DFT results

Ga₂InO₆Sc (R3), +0.8% isotropic strain within the (0001) plane; PBE; strain energy: 1.446 meV/atom; half-trace of the in-plane stress tensor (compression negative): 2.789 GPa
CoNi7Ge4Si4 (Pm), +2% biaxial strain in the (010) plane, other dimensions held; SevenNet-0 (machine-learned potential); strain energy: 9.650 meV/atom; half-trace of the in-plane stress tensor (compression negative): 5.781 GPa
MoRu (P6̄m2), under uniaxial strain of +2% in the [112̄0] direction, other dimensions fixed; MACE-MPA-0 (machine-learned potential); strain energy: 6.488 meV/atom; uniaxial stress (tension positive): 6.766 GPa
hunchunite (Au₂Pb), +3.6% isotropic strain within the (110) plane; SCAN; strain energy: 15.40 meV/atom; half-trace of the in-plane stress tensor (compression negative): 3.361 GPa
K₃NbO₈ (I4̄2m), -1% isotropic strain within the (110) plane; PET-OMAD-S (machine-learned potential); strain energy: 0.514 meV/atom; half-trace of the in-plane stress tensor (compression negative): -0.547 GPa
zinc-blende GaN (F-43m), +2.25% uniaxial strain along [111], other dimensions held; GFN1-xTB (tight binding); strain energy: 3.749 meV/atom; uniaxial stress (tension positive): 4.032 GPa
BaO₆SrZr₂ (Amm2), +1.12% [100]/[010] shear strain; rigid-ion Morse (force field) (remark: doubtful); strain energy: 0.434 meV/atom; shearing stress (τ): 0.848 GPa
Pd₂SSe₃ (P2₁), +1.5% isotropic strain within the (001) plane; rev-vdW-DF2 (remark: doubtful); strain energy: 3.523 meV/atom
AlCu₂InO₄ (P2/m), under uniaxial strain of +1.5% in the [010] direction, other dimensions fixed; PBEsol; strain energy: 1.462 meV/atom; uniaxial stress (tension positive): 3.030 GPa
Na2PdC2 (P-3m1), +1% biaxial strain in the (0001) plane; PBE; strain energy: 0.219 meV/atom; half-trace of the in-plane stress tensor (compression negative): 0.618 GPa
Ca₃WO₆ (tricalcium tungstate) (R3̄), -2% isotropic strain within the (0001) plane; PBEsol; strain energy: 6.769 meV/atom; half-trace of the in-plane stress tensor (compression negative): -3.701 GPa
Li₄NbO₄ (I4/m), under uniaxial strain of +3% in the [100] direction, other dimensions fixed; PET-MAD-S 1.6 (machine-learned potential); strain energy: 3.500 meV/atom; uniaxial stress (tension positive): 3.647 GPa
NiAg2Al5 (Pmm2), +2.4% biaxial strain in the (001) plane; MACE-MPA-0 (machine-learned potential); strain energy: 5.775 meV/atom; half-trace of the in-plane stress tensor (compression negative): 2.491 GPa
MoSSe (P6̄m2), +4.5% [11̄00]/[0001] shear strain; GFN1-xTB (tight binding) (remark: doubtful: it relaxed to a cell whose proportions differ from the given one's by over 8%); strain energy: 0.682 meV/atom; shearing stress (τ): 0.224 GPa
GeSi (Pmma), -1.2% isotropic strain within the (100) plane; PET-MAD-S 1.6 (machine-learned potential); strain energy: 3.325 meV/atom; half-trace of the in-plane stress tensor (compression negative): -2.061 GPa
AsIn₃PSb (Imm2), +1.5% biaxial (001) strain at constant perpendicular cell length; PET-OMAD-S (machine-learned potential); strain energy: 4.462 meV/atom; half-trace of the in-plane stress tensor (compression negative): 1.574 GPa